Calculated properties

With r2SCAN+D4, we obtain for the (010) surface of monoclinic CsTlF2 (C2/m) (8.3 Å film) an E_vac − E_VBM of 5.43 eV.

Calculations on monoclinic IrRuPt8Ni2Si8 (Pm) with r2SCAN meta-GGA yield an enthalpy of formation of -0.59 eV atom⁻¹.

Calculations on a neutral F interstitial in rhombohedral NiRhF6 (R-3) (32-atom cell) with HISS (remark: doubtful) yield a calculated maximum gap around the Fermi energy of 2.985 eV.

With r2SCAN+rVV10, we obtain for tetragonal IrNi (I41/amd) a mean density of states in a window of roughly ±0.2 eV centred on E_F of 1.067 states/eV per atom and an average v_F of 3.525 10⁵ m/s.

With r2SCAN meta-GGA, we obtain for the (001) surface of monoclinic silver nickelate (C2/c) (7.4 Å film) an electron affinity (EA) of 5.12 eV.

With HSE06 hybrid DFT, we obtain for monoclinic Na2LiCa6N3Se3 (C2/m) a calculated band-gap energy of 1.79 eV.

Calculations on rhombohedral V6WO12 (R-3) with HSE06 hybrid DFT yield a magnetic moment of 0.63 μB/atom.

Calculations on the (110) surface of tetragonal zinc bromide (I-42d) (6.1 Å film) with r2SCAN meta-GGA yield an average distance from each atom to its closest neighbor of 2.325 Å, a vertical distance between the film's topmost and bottommost nuclei of 4.541 Å and a smallest interatomic separation of 2.247 Å.

With DFT (PBEsol), we obtain for the (100) surface of TbNiSb2 (P4/nmm) (4.3 Å film) a surface energy per unit area of 0.97 J/m2.

Calculations on the (001) surface of orthorhombic Ra2AuO3 (Immm) (13.4 Å film) with HSE06 hybrid DFT yield a mean density of states in a window of roughly ±0.2 eV centred on E_F of 0.060 states/eV per atom.

Calculations on a (010) film of CoPt3Ni3 (about 7 Å thick (on the ordered crystal's own axes), with Au for the outermost Pt) with DFT (PBEsol) yield a mean density of states in a window of roughly ±0.2 eV centred on E_F of 1.356 states/eV per atom, a spin polarization around the Fermi energy of -62.71 % and a maximum spin magnetic moment on a single atom of 1.966 Bohr magnetons.

With SCAN0, we obtain for a La atom occupying a Mo lattice site (site 2 of 2) in beta′-molybdenum(VI) oxide (1 in 8) a calculated ε(lowest unoccupied) − ε(highest occupied) of 2.820 eV, a net spin magnetization integrated over the cell of 3 Bohr magnetons and a maximum spin magnetic moment on a single atom of 0.771 Bohr magnetons.

Calculations on Hf2TiN2 (C2/m) with r2SCAN+rVV10 yield a calculated band-gap energy of 0.00 eV.

Calculations on the (10-10) surface of RuB (P63/mmc) (9.8 Å film) with HSE12s (remark: doubtful: it includes the strain energy of another functional's geometry) yield a surface energy per unit area of 2.39 J/m2.

Calculations on a neutral Mn vacancy in Nb6MnAl (Pm-3) (32-atom cell) with DFT (PBEsol) yield a mean outward displacement of first-shell atoms from the defect site of 0.056 Å and a maximum host-atom displacement of 0.061 Å.

Calculations on the (100) surface of orthorhombic Au2Zn3 (Fdd2) (9.2 Å film) with SG4 (remark: doubtful: it includes the strain energy of another functional's geometry) yield a surface energy per unit area of 0.94 J/m2.